HfMn2Co2Zn (Imm2), 1/1 SL
functional: r2SCAN
remark: not the ground state; doubtful: it relaxed to a cell whose proportions differ from the given one's by over 8%
electronic DOS in a window of about ±0.4 eV centered on the Fermi energy: 0.697 states/eV per atom
degree of spin polarisation around EF: -31.15 %
Hill shear modulus: 62.93 GPa
Young's modulus (Voigt–Reuss–Hill average): 160.7 GPa
maximum phonon frequency at Γ (simulation cell): 358.4 cm⁻¹
maximum atom-resolved spin moment: 3.161 Bohr magnetons